First-principles data

1. monoclinic HfO2 in P21/c, Al on Hf's site next to Al on Hf's site, net spin 1 μB at charge -1 and 0 μB at charge -2, in a metastable form at charge -2: r2SCAN (remark: one charge is never the lowest (negative U); this method missed its lab check) (2−/−) CTL above the VBM 0.61 eV, (2−/−) CTL below the CBM 3.98 eV
2. alpha-Al2O3 in R-3c, Ca on Al's site next to Zr on Al's site, in its lowest form at each charge: DD-r2SCAN (remark: not checked against measurements) (−/0) CTL above the VBM 7.65 eV, pressure derivative of the (0/-1) level position above the valence-band maximum 16 meV/GPa, linear pressure coefficient of E_CBM − ε(0/-1) 35 meV/GPa
3. rutile (titanium(IV) oxide), Ni at the Ti position, M_tot = 0 μ_B at q = 0, M_tot = 1 μ_B at q = -1: HISS (remark: the same atoms are lower as another defect; the spin is unsure; depends on the cell's size; the host itself traps this carrier about as well; this method missed its lab check) (−/0) CTL above the VBM 0.59 eV, (−/0) CTL below the CBM 3.56 eV
4. hexagonal lanthanum sesquioxide in P3̄m1, trigonal, N at the O position, spin state with total moment 0 μB for defect charge +7 and 1 μB for defect charge +6, metastable form of the defect at charge +7: HSE06 (remark: it has rearranged away from the named sites; one charge is never the lowest (negative U); an unsure charge correction; one charge would lose its carrier to a band; the host itself traps this carrier about as well) (6+/7+) CTL above the VBM -0.05 eV, (6+/7+) CTL below the CBM 5.29 eV
5. gallium mononitride, Ga monovacancy adjacent to Be at the Ga position, spin state with total moment 1 μB for defect charge +1 and 0 μB for defect charge 0, metastable form of the defect at charge 0: DD-r2SCAN (remark: the same atoms are lower as another defect) (0/+) CTL above the VBM 2.01 eV, (0/+) CTL below the CBM 1.68 eV
6. indium monophosphide, Ti at the In position, M_tot = 0 μ_B at q = +1, M_tot = 1 μ_B at q = 0: HISS (remark: this method missed its lab check) (0/+) CTL above the VBM 0.37 eV, (0/+) CTL below the CBM 1.36 eV; vs lab value: InP (F-43m): defect level below the conduction band = 0.54 eV (for Ti, donor, Ti4+/Ti3+, DLTS), defect level below the conduction band = 0.62 eV (for Ti, donor, Ti4+/Ti3+, temperature-dependent Hall effect)
7. indium gallium zinc oxide in P2/m, monoclinic, Ga monovacancy adjacent to Al at the Zn position, cation-ordered structure, total magnetic moment 1 μB for q = +1 and 0 μB for q = 0: HISS (remark: one charge is never the lowest (negative U); this method missed its lab check) (0/+) CTL above the VBM 2.18 eV, (0/+) CTL below the CBM 1.87 eV
8. Si2N2O in Cmc21, Sb on Si's site, net spin 0 μB at charge -1 and 1 μB at charge -2: r2SCAN (remark: one charge is never the lowest (negative U); the same atoms are lower as another defect; this method missed its lab check) (2−/−) CTL above the VBM 5.10 eV, (2−/−) CTL below the CBM 0.53 eV
9. cobalt adatom on free-standing single-layer 1T-HfS₂: HSE06 (remark: such values missed their lab check) (+/2+) CTL above the VBM 0.23 eV, (+/2+) CTL below the CBM 1.95 eV, (+2/+1) transition level referenced to vacuum -6.83 eV
10. extra Ge atom in organosilicate glass (SiCOH) whose bridges are one-quarter CH₂, ensemble mean over amorphous models, lowest-energy site in each: r2SCAN+rVV10 on r2SCAN geometries (remark: not checked against measurements; the glass is a bond-switching model) (+/2+) CTL above the VBM 0.95 eV, (0/+) CTL above the VBM 1.45 eV
11. MgZnO2 in Pmc21, P on O's site, an ordered alloy, on the 2a site with 2 Mg + 2 Zn neighbours at a mean 1.98 Å: DD-RSH-CAM (remark: an unsure finite-size correction; the host's gap may be too wide; this method missed its lab check) (5+/7+) CTL above the VBM 1.64 eV, (5+/7+) CTL below the CBM 4.09 eV
12. zincblende cadmium monosulfide, Rh at the Cd position: DD-RSH-CAM (remark: less sure for a partly filled d or f shell; a charge may not be stable) (+/2+) CTL above the VBM 0.16 eV, (+/2+) CTL below the CBM 2.52 eV
13. an extra Co atom in amorphous As2Se3, mean over cells' lowest sites: DD-PBE0 on r2SCAN geometries (remark: not checked against measurements; a learned potential made the glass; the guest binds to a flaw of the glass in some cells) (+/2+) CTL above the VBM 0.43 eV, (0/+) CTL above the VBM 0.73 eV, (−/0) CTL above the VBM 1.14 eV
14. beta-trisilicon tetranitride in P6₃/m, hexagonal, H interstitial adjacent to a Si antisite on the N site, N site with Si coordination number 3 and average bond distance 1.73 Å, supercell moment 0 μB for charge +2, 1 μB for charge +1, metastable atomic arrangement for charge +1: DD-r2SCAN (remark: one charge is never the lowest (negative U); the pair isn't bound at some charges) (+/2+) CTL above the VBM 3.45 eV, (+/2+) CTL below the CBM 3.50 eV
15. zinc monoxide, Rh at the Zn position, lowest formation energy configuration for each q: r2SCAN (remark: not checked against measurements) (+/2+) CTL above the VBM 0.12 eV, pressure derivative of the (+2/+1) level position above the valence-band maximum -13 meV/GPa, linear pressure coefficient of E_CBM − ε(+2/+1) 23 meV/GPa
16. α-quartz silicon(IV) oxide, Zr at the Si position adjacent to S at the O position, spin state with total moment 1 μB for defect charge +3 and 0 μB for defect charge +2, metastable form of the defect at charge +3: HISS (remark: it has rearranged away from the named sites; an unsure charge correction; this method missed its lab check) (2+/3+) CTL above the VBM 0.50 eV, (2+/3+) CTL below the CBM 8.47 eV
17. Y on Mo's site beside an adatom of H in free-standing monolayer 2H-MoS2: rev-vdW-DF2 (remark: the same atoms are lower as another defect; such values missed their lab check) (0/+) CTL above the VBM -0.16 eV, (0/+) CTL below the CBM 1.89 eV, (+1/0) transition level referenced to vacuum -6.32 eV, (−/0) CTL above the VBM 0.83 eV, (−/0) CTL below the CBM 0.90 eV, (0/-1) transition level referenced to vacuum -5.33 eV
18. Al₇BN₈ in Cm, monoclinic, Bi at the Al position, ordered-alloy cell, site 4b, N coordination number 4, mean interatomic distance to these N atoms 1.88 Å: HSE06 (remark: spin-orbit coupling matters here, and is left out; the host's gap may be too narrow) (+/2+) CTL above the VBM 1.72 eV, (+/2+) CTL below the CBM 3.33 eV, (0/+) CTL above the VBM 1.99 eV, (0/+) CTL below the CBM 3.05 eV
19. β-Ga2O3 in C2/m, Li on Ga's site next to a vacancy of O, on the O site with 3 Ga neighbours at a mean 1.91 Å and the Ga site with 6 O neighbours at a mean 2.00 Å, net spin 1 μB at charge -1 and 0 μB at charge -2, in a metastable form at charge -2: r2SCAN (remark: one charge is never the lowest (negative U); this method missed its lab check) (2−/−) CTL above the VBM 2.62 eV, (2−/−) CTL below the CBM 0.40 eV
20. c-diindium trioxide, Se at the O position, M_tot = 0 μ_B at q = +4, M_tot = 1 μ_B at q = +3: DD-r2SCAN (remark: it has rearranged away from the named sites; one charge is never the lowest (negative U)) (3+/4+) CTL above the VBM 2.41 eV, (3+/4+) CTL below the CBM 1.11 eV
21. wurtzite AlN in P63mc, Ca on Al's site next to a vacancy of N, net spin 1 μB at charge -1 and 0 μB at charge -2: HISS (remark: this method missed its lab check) (2−/−) CTL above the VBM 5.84 eV, (2−/−) CTL below the CBM 0.78 eV
22. rutile tin(IV) oxide, Y at the Sn position, M_tot = 2 μ_B at q = +1, M_tot = 1 μ_B at q = 0: HSE06 (0/+) CTL above the VBM 0.31 eV, (0/+) CTL below the CBM 2.55 eV
23. 4H-carborundum, N interstitial adjacent to N at the C position, C_h site, net magnetic moment 1 μB at q = +1 and 0 μB at q = 0, not the lowest-energy form but a metastable one at q = +1: HISS (remark: this method missed its lab check) (0/+) CTL above the VBM 0.44 eV, (0/+) CTL below the CBM 3.24 eV
24. silicon carbodiimide nitride in Aea2, orthorhombic, Ti at the C position: r2SCAN with HSE06 band edges (remark: less sure for a partly filled d or f shell; the carriers may be the host's own; a charge may not be stable; the host's gap may be too narrow; this method missed its lab check) (−/0) CTL above the VBM 4.26 eV, (−/0) CTL below the CBM 1.51 eV, (2−/−) CTL above the VBM 4.39 eV, (2−/−) CTL below the CBM 1.38 eV
25. alpha-quartz GeO2 in P3121, Ag on Ge's site: r2SCAN with HSE06 band edges (remark: less sure for a partly filled d or f shell; the host's gap may be too narrow) (−/0) CTL above the VBM 2.48 eV, (−/0) CTL below the CBM 3.00 eV, (2−/−) CTL above the VBM 4.28 eV, (2−/−) CTL below the CBM 1.21 eV
26. Aurivillius-phase strontium bismuth tantalum oxide in Cmc2₁, orthorhombic, Cr interstitial: G0W0 from r2SCAN + r2SCAN relaxation energies (remark: a lower state may be missing; less sure for a partly filled d or f shell; an unsure finite-size correction; the host's gap is unsure; not converged with the cell's size; not checked against measurements) (5+/6+) CTL above the VBM 1.11 eV
27. InAl₃P₄ in P4̄3m, cubic, Pd at the In position, ordered alloy: G0W0 from r2SCAN + r2SCAN relaxation energies (remark: less sure for a partly filled d or f shell; a charge may not be stable; the host's gap may be too narrow; a doubtful quasiparticle; not converged with the cell's size; not checked against measurements) (+/2+) CTL above the VBM 0.24 eV
28. Ga7AlAs8 in F-43m, Fe on Al's site, an ordered alloy: DD-RSH-CAM (remark: spin-orbit coupling matters here, and is left out; less sure for a partly filled d or f shell; this method missed its lab check) (−/0) CTL above the VBM 0.42 eV, (−/0) CTL below the CBM 1.29 eV
29. orthorhombic diantimony triselenide, Sn at the Se position, 4c Wyckoff site, 3 Sb neighbors, mean distance 2.87 Å: DD-RSH-CAM (remark: a charge may not be stable; a lower state may be missing) (2−/0) CTL above the VBM 1.13 eV, (2−/0) CTL below the CBM 0.24 eV
30. ScAl7N8 in Cm, Cd on Sc's site, an ordered alloy: r2SCAN with HSE06 band edges + a polaron self-interaction correction (remark: may be too deep; the host's gap may be too narrow; this method missed its lab check) (−/0) CTL above the VBM 1.46 eV, (−/0) CTL below the CBM 3.89 eV
31. Si on Sn's site in free-standing monolayer SnS (puckered): dielectric-dependent range-separated hybrid r2SCAN (remark: the defect holds the carrier little better than the perfect sheet does; the same atoms are lower as another defect; one charge is never the lowest in HSE06 (negative U); such values missed their lab check) (−/0) CTL above the VBM 2.81 eV, (−/0) CTL below the CBM 0.27 eV, (0/-1) transition level referenced to vacuum -2.86 eV
32. hafnon (hafnium(IV) silicate), K at the Si position: DD-RSH-CAM (2+/3+) CTL above the VBM 2.07 eV, (2+/3+) CTL below the CBM 6.83 eV, (+/2+) CTL above the VBM 2.42 eV, (+/2+) CTL below the CBM 6.47 eV, (0/+) CTL above the VBM 3.23 eV, (0/+) CTL below the CBM 5.66 eV